HSE06 hybrid DFT gives CeAu2Sn2 (I4/mmm) (remark: doubtful: it includes the strain energy of another functional's geometry) a formation energy per atom of -0.73 eV/atom.

HSE06 hybrid DFT gives BaScSiF (P4/nmm, #129) (remark: doubtful: it includes the strain energy of another functional's geometry) a formation energy per atom of -1.89 eV/atom.

DFT-LDA predicts that MnPtO$_{3}$ (R$\bar{3}$, #148) (remark: doubtful: it includes the strain energy of another functional's geometry) has a formation energy per atom of -1.12 eV/atom.

r2SCAN meta-GGA predicts that B2Al3P5 (R3m) has a formation energy per atom of -0.36 eV/atom.

DFT (PBEsol) gives CdHg$_{3}$MgSe$_{5}$ (C222$_{1}$, #20) a formation energy per atom of -0.49 eV/atom.

SCAN gives Zr2Ta2NbNi (C2/m) (remark: doubtful: it includes the strain energy of another functional's geometry) a formation energy per atom of -0.12 eV/atom.

DFT-LDA gives WSe$_{3}$ (tungsten triselenide) (P$\bar{4}$2$_{1}$m, #113) (remark: doubtful: it includes the strain energy of another functional's geometry) a formation energy per atom of 0.26 eV/atom.

r2SCAN meta-GGA predicts that Ca$_{2}$TaHfO$_{6}$ (R3, #146) has a formation energy per atom of -3.38 eV/atom.

HSE06 hybrid DFT predicts that Cd4SnTe5 (R-3m) (remark: doubtful: it includes the strain energy of another functional's geometry) has a formation energy per atom of -0.38 eV/atom.

r2SCAN+rVV10 predicts that LaMnAl$_{6}$ (P4/mmm, #123) (moments aligned ferromagnetically) (remark: doubtful: it includes the strain energy of another functional's geometry) has a formation energy per atom of -0.27 eV/atom.

HSE06 hybrid DFT predicts that Nb$_{3}$TiC$_{2}$Sn$_{2}$ (P3m1, #156) has a formation energy per atom of -0.63 eV/atom.

r2SCAN meta-GGA gives Na$_{2}$AgAuSe$_{2}$ (P$\bar{6}$m2, #187) a formation energy per atom of -0.67 eV/atom.

HSE06 hybrid DFT predicts that K$_{2}$PdHg$_{2}$Cl$_{8}$ (C2/m, #12) (remark: doubtful: it includes the strain energy of another functional's geometry) has a formation energy per atom of -1.16 eV/atom.

r2SCAN meta-GGA gives Hf$_{2}$Ta$_{3}$Si$_{4}$ (P2$_{1}$/c, #14) a formation energy per atom of -0.80 eV/atom.

r2SCAN meta-GGA predicts that MoCu$_{3}$Al$_{6}$ (P3m1, #156) has a formation energy per atom of -0.15 eV/atom.

BLYP predicts that Sn$_{5}$Se$_{6}$ (C2/m, #12) (remark: doubtful: it includes the strain energy of another functional's geometry) has a formation energy per atom of -0.34 eV/atom.

HSE06+D3(BJ) gives HfZr$_{2}$Se$_{3}$Te$_{2}$S (Cm, #8) (remark: doubtful: it includes the strain energy of another functional's geometry) a formation energy per atom of -1.38 eV/atom.

DFT (PBEsol) predicts that Sn$_{2}$FeTe$_{2}$F$_{2}$ (P$\bar{4}$m2, #115) has a formation energy per atom of -0.87 eV/atom.

optPBE-vdW predicts that La$_{2}$Nb$_{2}$C$_{3}$ (C2/m, #12) has a formation energy per atom of -0.38 eV/atom.

r2SCAN+rVV10 gives WTa$_{2}$S$_{2}$Se$_{2}$Te$_{2}$ (P3m1, #156) a formation energy per atom of -0.65 eV/atom.

r2SCAN meta-GGA predicts that La$_{2}$Pt$_{4}$InSn$_{3}$ (P$\bar{4}$m2, #115) has a formation energy per atom of -0.98 eV/atom.

r2SCAN+rVV10 predicts that La$_{2}$Lu$_{2}$SiGeO (Cmmm, #65) has a formation energy per atom of -1.57 eV/atom.

PET-MAD-S 1.6 (machine-learned potential) predicts that ZnAlInS2Te2 (C2) has a formation energy per atom of -0.77 eV/atom.

r2SCAN meta-GGA gives Co$_{2}$Cu$_{3}$ (R$\bar{3}$m, #166) a formation energy per atom of 0.05 eV/atom.